DFT results

Within rVV10, monoclinic C₆N₆O₃ in P2₁/c (under 4 GPa pressure) (remark: without LO-TO splitting) is found to have an ω_max(Γ) of 2267 cm^-1. Cd2HgZnS4 in Cm was studied in MACE-MPA-0 (machine-learned potential) (remark: without LO-TO splitting), where its ω_max(Γ) equals 289 cm^-1. rhombohedral CrOsCo₄Al₂ in R3̄m was studied in PET-OMat-S (machine-learned potential) (remark: without LO-TO splitting), where its ω_max(Γ) equals 332 cm^-1. Within rVV10, monoclinic perfluoropentacene (C₂₂F₁₄) in C2/m (under 2 GPa pressure) (remark: without LO-TO splitting) is found to have an ω_max(Γ) of 2245 cm^-1. Within DFT (PBEsol), IrBiTe in Pmn21 (remark: without LO-TO splitting) is found to have an ω_max(Γ) of 201 cm^-1. Within r2SCAN+D3(BJ), C24H18N6 in P-1 (at 1 GPa) (remark: without LO-TO splitting) is found to have an ω_max(Γ) of 3286 cm^-1. orthorhombic RuPd₄CoSi₃ in Amm2 was studied in r2SCAN meta-GGA (remark: without LO-TO splitting), where its ω_max(Γ) equals 406 cm^-1. Within MACE-MPA-0 (machine-learned potential), monoclinic Y₄SiO₈ in C2/m (remark: without LO-TO splitting) is found to have an ω_max(Γ) of 918 cm^-1.